Crystal & Case & Method & Remark & Solute binding energy at the most stable site relative to an interstitial site in bulk Cu, negative if bound [eV] \\
\hline
N-doped Σ9 (221)[1-10] symmetric tilt grain boundary of fcc Cu & one solute atom per 0.77 nm² & r²SCAN & this method missed its lab check & -0.58 \\